## atomic H coadsorbed with 9.1 preadsorbed C atoms per nm² on Mo(110), 1.75 nm² surface supercell
rev-vdW-DF2 results
remark: this method missed its lab check on clean surfaces; the surface itself rearranges; the layer rearranges into a lower form than its reference; may include a further rebuilding of the surface
ΔEf (vs. H2(g)): -1.26 eV